- (001)-oriented Zr2Ge3 surface (space group Pmmn): r²SCAN vacuum work function 5.19 eV
- Mn2CoNiGe2 (space group P21/m): r²SCAN max. atomic moment 3.69 μ_B, Js 1.19 T, absolute DOS spin polarization at EF 24 %, energy gain of the FM state over the most stable alternative spin configuration 7 meV per magnetic atom
- Ba3PS (space group P3m1): r2SCAN+rVV10 formation enthalpy -1.54 eV per atom
- BaInGeF (space group P4/nmm): r2SCAN+rVV10 density ρ 6.03 g/cc, decomposition energy ΔEd (compound minus competing phases) -1 meV/atom, cohesive energy per atom 4.32 eV per atom, density of states at the Fermi level 0.12 per eV per atom